Calculated properties

Calculations on RbLiPbO3 (space group P21/m) with HSE06 yield a calculated Eg (direct) of 2.81 eV, a calculated fundamental gap including spin–orbit effects of 2.70 eV and a calculated lowest direct energy gap with spin–orbit effects of 2.84 eV.

With r²SCAN + SOC, we obtain for C6H2Br2ClF (space group P21/c) a spin-orbit-induced spin splitting in the valence band of 0.00 meV, a coefficient α of the SOC-induced valence-band spin splitting of 0.00 eV Å, a CB spin splitting of 0.00 meV and a CB spin-splitting coefficient α of 0.00 eV Å.